DFT results

- NaLi2BO3 in Pmmn, element: Li: DFT-r2SCAN (remark: may include the filling of a band) binding energy of the loosest Li atom 3.88 eV, voltage for the loosest Li atom 3.88 V
- orthorhombic KLi2BO3 in Pmmn, no. 59, element: Li: DFT-r2SCAN (remark: may include the filling of a band) binding energy of the loosest Li atom 4.25 eV, voltage for the loosest Li atom 4.25 V